{"compound": "Ge₀.₁₈₇₅Si₀.₈₁₂₅/Si₀.₀₆₂₅Ge₀.₉₀₆₂₅Sn₀.₀₃₁₂₅ heterojunction (substrate: Si(110))", "method": "HSE06+SOC", "remark": "a layer has next to no gap", "electron barrier from Ge0.1875Si0.8125 into Si0.0625Ge0.90625Sn0.03125 [eV]": -0.00401, "calculated band gap of Ge0.1875Si0.8125 [eV]": 0.955}